Crystal  Symmetry  Case  Functional  Result
Zr3TiO  Pm-3m  V_{O} (q = 0) center, cell size N_atoms = 35  DFT (PBEsol)  electronic DOS in a window of about ±0.4 eV centered on the Fermi energy 0.983 states/eV per atom
A15 Cr3Pt  -  -  OFR2  electronic DOS in a window of about ±0.4 eV centered on the Fermi energy 1.387 states/eV per atom
Hf2GaN  P63/mmc  O_{i} (q = 0) center, cell size N_atoms = 32  DFT (PBEsol)  electronic DOS in a window of about ±0.4 eV centered on the Fermi energy 0.297 states/eV per atom
Co3NiAg2Al15  Cm  -  DFT (PBEsol)  electronic DOS in a window of about ±0.4 eV centered on the Fermi energy 0.456 states/eV per atom; spin polarization ratio near the Fermi energy -10.67 %; maximum site-projected spin moment 0.511 μB; ΔH_mix relative to CoNiAl5 (R3m) and CoAgAl5 (R3m) 12.65 meV/atom
NbRu3Al2  P4/mmm  -  vdW-DF2  electronic DOS in a window of about ±0.4 eV centered on the Fermi energy 0.470 states/eV per atom
HfTi2VN4  P4mm  neutral antisite vanadium on the Hf sublattice, cell size N_atoms = 32  DFT (PBEsol)  electronic DOS in a window of about ±0.4 eV centered on the Fermi energy 0.576 states/eV per atom; spin polarization ratio near the Fermi energy 0.64 %; net spin magnetisation per cell 0.222 μB; maximum site-projected spin moment 0.266 μB
MoWTl2O8  Immm  -  WC  electronic DOS in a window of about ±0.4 eV centered on the Fermi energy 0.316 states/eV per atom
Bi4S3OTe2  C222  -  hybrid DFT (HSE06)  electronic DOS in a window of about ±0.4 eV centered on the Fermi energy 0.290 states/eV per atom
NbSn2S6  -  ultrathin sheet  DFT (LDA)  electronic DOS in a window of about ±0.4 eV centered on the Fermi energy 0.253 states/eV per atom
PuRh3  Pm-3m  Pu_{Rh} (q = 0) center, cell size N_atoms = 32  DFT (LDA)  electronic DOS in a window of about ±0.4 eV centered on the Fermi energy 2.154 states/eV per atom; spin polarization ratio near the Fermi energy 68.09 %; net spin magnetisation per cell 31.08 μB; maximum site-projected spin moment 4.054 μB
CaPt2AlGe  P4/nmm  Ge_{Al} (q = 0) center, cell size N_atoms = 30  hybrid DFT (HSE06)  electronic DOS in a window of about ±0.4 eV centered on the Fermi energy 0.438 states/eV per atom
Hf3Ge2  P4/mbm  -  MS2  electronic DOS in a window of about ±0.4 eV centered on the Fermi energy 0.664 states/eV per atom
CoAl3  P-1  Co_{Al} (q = 0) center (site 1 of 7), cell size N_atoms = 32  BLYP  electronic DOS in a window of about ±0.4 eV centered on the Fermi energy 0.399 states/eV per atom; spin polarization ratio near the Fermi energy -10.87 %; net spin magnetisation per cell 1.779 μB; maximum site-projected spin moment 1.131 μB
TiCrC  R3m  Cr_{i} (q = 0) center, cell size N_atoms = 36  DFT (r2SCAN)  electronic DOS in a window of about ±0.4 eV centered on the Fermi energy 0.765 states/eV per atom
Au2AgZn  P4/mmm  -  hybrid DFT (HSE06)  electronic DOS in a window of about ±0.4 eV centered on the Fermi energy 0.223 states/eV per atom
Ni6ZnAl8  R-3  Ni_{Al} (q = 0) center (6-fold site), cell size N_atoms = 60  HISS  electronic DOS in a window of about ±0.4 eV centered on the Fermi energy 0.270 states/eV per atom
Fe7PdB4  Amm2  pair in the far arrangement  DFT (PBEsol)  electronic DOS in a window of about ±0.4 eV centered on the Fermi energy 0.767 states/eV per atom; spin polarization ratio near the Fermi energy -16.87 %; net spin magnetisation per cell 25.26 μB; maximum site-projected spin moment 2.023 μB; pair interaction energy E_int (negative values indicate attraction) -0.110 eV
MoCu  P4/mmm  Nb_{Mo} center, 1 out of 16  hybrid DFT (HSE06)  electronic DOS in a window of about ±0.4 eV centered on the Fermi energy 0.537 states/eV per atom
Co2Si  Pnma  -  mBEEF  electronic DOS in a window of about ±0.4 eV centered on the Fermi energy 0.637 states/eV per atom; spin polarization ratio near the Fermi energy -15.76 %; maximum site-projected spin moment 1.036 μB
CoPt4  C2/m  Ag_{Pt} center, 1 out of 24  DFT (r2SCAN)  electronic DOS in a window of about ±0.4 eV centered on the Fermi energy 0.937 states/eV per atom; spin polarization ratio near the Fermi energy -28.57 %; net spin magnetisation per cell 20.97 μB; maximum site-projected spin moment 2.260 μB
MgScIrNi  F-43m  -  r2SCAN+rVV10  electronic DOS in a window of about ±0.4 eV centered on the Fermi energy 0.401 states/eV per atom
Y3Ru2Al9  Immm  V_{Ru} (q = 0) center, cell size N_atoms = 28  DFT (r2SCAN)  electronic DOS in a window of about ±0.4 eV centered on the Fermi energy 0.397 states/eV per atom
B2 cobalt monosilicide  -  Cu_{Si} center, 1 out of 16  DFT (PBEsol)  electronic DOS in a window of about ±0.4 eV centered on the Fermi energy 0.622 states/eV per atom; spin polarization ratio near the Fermi energy -28.51 %; net spin magnetisation per cell 8.775 μB; maximum site-projected spin moment 0.599 μB
Ca6O5F  C2/m  Se substituting for O (site 3 of 3), 1 in 15  r2SCAN+SOC  electronic DOS in a window of about ±0.4 eV centered on the Fermi energy 0.206 states/eV per atom
Sc2IrO6  P42/mnm  Yb substituting for Sc, 1 in 8  r2SCAN+SOC  electronic DOS in a window of about ±0.4 eV centered on the Fermi energy 0.657 states/eV per atom
AuZn5  P-62m  Al substituting for Zn (next to 3 Au and 9 Zn), 20% Al  PBEsol+D3(BJ)  electronic DOS in a window of about ±0.4 eV centered on the Fermi energy 0.185 states/eV per atom
TiRu6Al5  C2/m  In_{Al} center (site 1 of 3), 1 out of 15  DFT (r2SCAN)  electronic DOS in a window of about ±0.4 eV centered on the Fermi energy 0.726 states/eV per atom
AuCu5Sn3Bi3  P3m1  -  DFT (PBEsol)  electronic DOS in a window of about ±0.4 eV centered on the Fermi energy 0.389 states/eV per atom
ordered Sn0.25Si0.75  C2/m  -  DFT (r2SCAN)  electronic DOS in a window of about ±0.4 eV centered on the Fermi energy 0.164 states/eV per atom
MgTa3B8  P6/mmm  Ag_{Mg} center, 1 out of 4  MVS  electronic DOS in a window of about ±0.4 eV centered on the Fermi energy 0.244 states/eV per atom
PtPdAgAl  P4mm  -  DFT (PBEsol)  electronic DOS in a window of about ±0.4 eV centered on the Fermi energy 0.263 states/eV per atom
ScCu5Ga7  Cm  Si substituting for Ga (next to 4 Cu, 9 Ga and 1 Sc), 1 in 14  r2SCAN+SOC  electronic DOS in a window of about ±0.4 eV centered on the Fermi energy 0.247 states/eV per atom